{"compound": "orthorhombic Co1 Cr1 Mn7", "space_group": "Fmm2", "method": "DFT-r2SCAN", "remark": "doubtful: the cell and its end members may not have kept one structure", "formation energy referenced to the I4/mmm phases of Mn8Co and Cr8Co [meV/atom]": 24.09}
{"compound": "orthorhombic Co1 Cr5 Mn3", "space_group": "Imm2", "method": "DFT-PBEsol", "remark": "doubtful: the cell and its end members may not have kept one structure", "formation energy referenced to the I4/mmm phases of Mn8Co and Cr8Co [meV/atom]": 11.19}